- Al2Ga2Mn3 (space group C2/m), (100)-oriented surface, 12.1-Å-thick slab: HSE06 hybrid DFT (remark: doubtful: it includes the strain energy of another functional's geometry) surface energy σ 1.3 J/m²
- Br2Cl4Rb2Zr (space group C2/m), (010)-oriented surface, 3.6-Å-thick slab: HSEsol (remark: doubtful: it includes the strain energy of another functional's geometry) surface energy σ 0.1 J/m²